Simulation summary

beta-acetonitrile (C2H3N) [Cmc21] (pressure: 2 GPa) was studied in GLLB-SC, where its mean electron mass equals 1.25 m_e.